DFT results

MgTi5Al2 (Cmmm) was studied in DFT-LDA, where its E_f equals -0.18 eV per atom.

Within GGA-PBEsol, SrHfSb (I4/mmm) is found to have an E_f of -0.63 eV per atom.